{"compound": "beta-Ga2O3", "space_group": "C2/m", "system": "Zn on Ga's site next to interstitial Li, charge +1, spin 1/2, on the Ga site with 4 O at a mean 1.84 Å, about C1 symmetry, nucleus: Ga with 6 O at 1.92 to 2.08 Å, 2.01 Å from the atom with the most spin", "method": "r²SCAN on HSE06 geometries", "C_Q(⁶⁹Ga) [MHz]": 11.1, "N↑ − N↓ in the atom's Voronoi cell [electrons]": -0.005}
{"compound": "SiH2I2* → SiH2I* + I* over Si-terminated Mo3Si(110) in the presence of 3.0 CO per nm²", "system": "lateral cell area: 1.35 nm²", "method": "harmonic transition-state theory on RPBE//rev-vdW-DF2", "remark": "it may split as it lands", "log₁₀ of the forward rate constant k_f (s⁻¹) at 200 °C": 10.5, "log₁₀ of the forward rate constant k_f (s⁻¹) at 300 °C": 10.9, "log₁₀ of the forward rate constant k_f (s⁻¹) at 400 °C": 11.1}
{"compound": "superlattice of alternating (001) layers of anatase TiO2 and GeO2", "system": "cation planes per layer: 5 and 1 alternating, stress: 0, space group: I-4m2, axes: ideal anatase cell, a ≤ b", "method": "DFT (PBEsol)", "remark": "not checked against measurements", "cell parameter a [angstrom]": 3.744, "b lattice parameter [angstrom]": 3.744, "cell parameter along the c axis [angstrom]": 9.625, "V per formula unit [Å^3]": 33.73}
{"compound": "silicon-rich amorphous SiN:H containing 13 at.% hydrogen (modeled as Si52N56H16)", "system": "reaction Si-H + NH3 → Si-NH2 + H2 of one molecule with one Si-H bond, attacked site SiH_1N_2Si_1, representative 1.49 Å bond, leaving H bound to 1 Si", "method": "PBE0-D3(BJ) on r²SCAN+rVV10 geometries", "remark": "the glass is a bond-switching model", "computed band gap at Γ of the host cell before the molecule is added [eV]": 4.08, "computed Γ-point electronic gap of the cell in the initial state (molecule in place, not yet reacted) [eV]": 4.02, "computed E_g (supercell, Γ, product state) [eV]": 4.07}
{"compound": "CH3OH* → CH3* + OH* on Rh(211) precovered with 5.6 Cl atoms/nm²", "system": "lateral cell area: 1.07 nm²", "method": "optB88-vdW//rev-vdW-DF2", "remark": "not checked against measurements", "ΔE_rxn (species adsorbed separately) [eV]": 0.24}
{"compound": "amorphous In-Zn oxide (In:Zn = 1:3)", "system": "Zn atom (bonded to 3 O; 3.34 Å from the defect) at interstitial H (charge +1; as a hydroxyl; nearest metals Zn at 2.4 Å, Zn at 2.4 Å, Zn at 2.6 Å, In at 2.6 Å and In at 2.9 Å)", "method": "DFT (r2SCAN)", "remark": "not checked against measurements; a learned potential made the glass; without the cell's charged background, about 0.2 eV higher per unit of positive charge; with the core hole its sign may differ", "Zn 1s binding energy shift in the initial-state approximation, relative to the Zn mean in the pristine film [eV]": 0.34, "initial-state Zn 1s core-level binding energy shift relative to the same atom in the defect-free structure [eV]": 0.07}
{"compound": "acac* + N2H4* → Hacac* + NH2NH* on Pt(111)", "system": "Hacac: acetylacetone (enol), acac: acetylacetonate", "method": "r²SCAN+rVV10//rev-vdW-DF2", "remark": "the same calculation in rev-vdW-DF2 missed its lab check; a lower minimum lies just before the saddle", "E_act vs. separately adsorbed reactants [eV]": 0.15}
{"compound": "first transition state in the aqueous cleavage of the Si-Cl bond of Si(SiH3)3-Cl (a cluster model of silicon after a halogen's etch) by acid hydrolysis with H3O⁺", "system": "4 further explicit waters, etchant at 1 mol/L, associative path; at this point: Si-O forms", "method": "B3LYP-D4/C-PCM", "interatomic distance r(Si-Cl) for the bond to the departing group [angstrom]": 2.250, "magnitude of the imaginary frequency ν‡ [cm-1]": 64, "bond-forming Si–O distance [angstrom]": 2.399, "angle between the incoming and leaving groups at the reaction center [°]": 177}